r2SCAN run on Ge2 Si1 (space group Imm2), -4.5% [001] uniaxial strain (remark: doubtful: so small a gap may close between the k-points) finished: computed band gap = 0.06 eV